DFT results

According to r2SCAN+rVV10, tetragonal (P42/nmc) HfO$_{2}$ doped with W on 6.25% of the cation sites and charge-compensating vacancies on 3.12% of the cation sites (zero stress, one Hf$_{29}$W$_{2}$O$_{64}$ special quasirandom structure (SQS)) (remark: the tetragonal cell is distorted, and is tetragonal only on average) has a mean Bader net atomic charge on tungsten of 3.13 e, a mean Bader net atomic charge on hafnium of 2.73 e and a mean Bader net atomic charge on oxygen of -1.34 e.